{"compound": "Ba6Y6RhPd24Zn8", "space_group": "R3m, #160", "method": "r2SCAN", "density [g/cm^3]": 8.35, "decomposition energy ΔE_d (compound minus competing phases) [meV atom⁻¹]": 71, "cohesive energy (E_coh) [eV atom⁻¹]": 4.07, "electronic density of states at the Fermi level N(E_F) [per eV per atom]": 0.37}
{"compound": "YSnS2I", "space_group": "Pnma, #62", "method": "r2SCAN+rVV10", "density [g/cm^3]": 4.49, "decomposition energy ΔE_d (compound minus competing phases) [meV atom⁻¹]": 77, "cohesive energy (E_coh) [eV atom⁻¹]": 4.49}
{"compound": "HfCu2", "space_group": "P6/mmm, #191", "method": "r2SCAN", "density [g/cm^3]": 11.48, "decomposition energy ΔE_d (compound minus competing phases) [meV atom⁻¹]": 41, "cohesive energy (E_coh) [eV atom⁻¹]": 4.88, "electronic density of states at the Fermi level N(E_F) [per eV per atom]": 0.41}
{"compound": "ZnWN2", "space_group": "P6_3mc, #186", "method": "r2SCAN", "density [g/cm^3]": 10.91, "decomposition energy ΔE_d (compound minus competing phases) [meV atom⁻¹]": 12, "cohesive energy (E_coh) [eV atom⁻¹]": 5.19}